Simulation summary

rhombohedral MgCN2 (space group R-3m)
functional: GW (G0W0 from r²SCAN)
calculated energy band gap: 6.5 eV

rhombohedral SrNiAu2 (space group R3m)
functional: PET-OMat-S (machine-learned potential)
formation energy from the elements: -0.4 eV per atom

tetragonal Ta3W2Co (space group P4/mmm), keeping the Ta3W2Mo lattice
functional: HSE03
D(E) averaged from about 0.2 eV below to about 0.2 eV above EF: 0.596 states/eV per atom

trigonal LiOsF6 (space group P312)
functional: DD-PBE0
magnetic moment: 0.4 μB/atom

NaBTiO4 (space group I-4)
functional: PBEsol
calculated smallest valence-to-conduction band gap at the same k-point: 4.182 eV

Sb4Te4SeS3 (space group P1)
functional: HSE06
remark: doubtful: this method may have relaxed the cell to another structure than the given one
CBM effective mass: 0.36 m_e

orthorhombic ordered Ta0.5Nb0.5Bi (space group Pmm2), (010) biaxial strain, ε = +2%
functional: r2SCAN
a: 3.893 Å
b-axis length: 3.723 Å
lattice parameter c: 12.84 Å
mass density: 12.35 g/cm³
average nearest-neighbor distance: 2.881 Å
min. Nb–1NN distance: 2.881 Å

tetragonal Ru2Al3 (space group I4/mmm), under +2.25% shear between [100] and [001]
functional: r2SCAN
average nearest-neighbor distance: 2.526 Å
min. Al–1NN distance: 2.502 Å
distance from Al to its farthest first-shell neighbor: 3.078 Å

monoclinic VTeCl (space group C2/m)
functional: rVV10
lowest zone-center optical phonon frequency (negative if imaginary): 78.48 cm-1

orthorhombic Ba4LiAg3P4 (space group Imm2)
functional: r2SCAN
average volume per atom: 26 A^3/atom

tetragonal ordered ZnSe0.25S0.5Te0.25 (space group I-4), under biaxial strain of +2% in the (100) plane, other dimensions fixed
functional: r2SCAN
average nearest-neighbor distance: 2.428 Å
min. S–1NN distance: 2.380 Å
distance from S to its farthest first-shell neighbor: 2.397 Å

monoclinic Li2TeIBr5 (space group Cm), uniaxial [100] strain of +2%
functional: HSE06+D3
calculated energy band gap: 2.8 eV

trigonal YFe2S3 (space group P-3m1)
functional: PET-OMat-S (machine-learned potential)
remark: not the ground state
lowest zone-center optical phonon frequency (negative if imaginary): -105.4 cm-1

tetragonal Pt4Zn3Al (space group I4/mmm)
functional: HSE06
D(E) averaged from about 0.2 eV below to about 0.2 eV above EF: 0.182 states/eV per atom
polycrystalline shear modulus in the Voigt-Reuss-Hill approximation: 81.96 GPa
E_VRH: 215.2 GPa
elastic modulus C11: 288.5 GPa
elastic modulus C12: 158.0 GPa
elastic modulus C13: 142.7 GPa

orthorhombic CdBe3SeTe3 (space group Amm2)
functional: r²SCAN+SOC
CBM effective mass: 0.22 m_e

tetragonal ordered Mg0.5Zn0.25Cd0.25S (space group I-4)
functional: r²SCAN+D3(BJ)
remark: doubtful: it includes the strain energy of another functional's geometry
formation energy from the elements: -1.3 eV per atom

monoclinic ordered Rb0.5K0.5TlAu2Te2 (space group C2/m)
functional: HSE06
calculated energy band gap: 0.0 eV

Nb2MoRu (space group P4/mmm)
functional: LDA
lowest zone-center optical phonon frequency (negative if imaginary): 149.4 cm-1

orthorhombic In3Ni2 (space group Immm)
functional: r2SCAN
lowest zone-center optical phonon frequency (negative if imaginary): 21.24 cm-1

tetragonal LaAg2Al2 (space group I4/mmm), pressurized to 1.5 GPa
functional: r2SCAN
a: 4.504 Å
lattice parameter c: 10.42 Å
mass density: 6.423 g/cm³
average nearest-neighbor distance: 2.751 Å
min. Al–1NN distance: 2.548 Å
distance from Al to its farthest first-shell neighbor: 2.615 Å

monoclinic ordered Cs0.5Rb2.5AuBr2 (space group C2/m), (001) biaxial strain, ε = -1%
functional: PET-OMAD-S (machine-learned potential)
average volume per atom: 41 A^3/atom

rhombohedral LaHBrI (space group R3m), pressurized to 1.5 GPa
functional: r²SCAN+D3(BJ)
remark: without LO-TO splitting
highest-frequency Γ mode without LO–TO splitting: 986 cm-1

Heusler TiCu2In
functional: r2SCAN
D(E) averaged from about 0.2 eV below to about 0.2 eV above EF: 0.457 states/eV per atom
avg. Fermi velocity vF: 4.695 10⁵ m/s
ħω_p (directional average): 4.484 eV
orientationally averaged ρλ figure of merit: 12.34 10⁻¹⁶ Ω m²

rhombohedral Al5P2As2Bi (space group R3m), under biaxial strain of -1.5% in the (0001) plane, other dimensions fixed
functional: HSE06
E_strained − E_unstrained: 6.183 meV/atom
mean biaxial stress (tension positive): -2.815 GPa